formula, theory, shortest C–Co bond length between adsorbate and surface [Å], d(C–C) in the adsorbate [Å], d_C–H of the adsorbed species [Å], d_C–N of the adsorbed species [Å], d_N–H of the adsorbed species [Å]
CHC(C)NH2/Co(0001), rev-vdW-DF2, 1.85, 1.44, 1.11, 1.36, 1.02